DFT results

KLiRhF<sub>6</sub> (#149), (11-20) surface, 7.8 Å thick film | HSE | ionization energy: 7.9 eV